Benchmark for UPd2Ge2 (I4/mmm)

Lattice constant c. Calculations give 10.49 Å with GGA-PBEsol. Measurements give 10.23 Å (ThCr2Si2 type).

Lattice constant a. Calculations give 4.082 Å with GGA-PBEsol. Measurements give 4.2 Å (ThCr2Si2 type).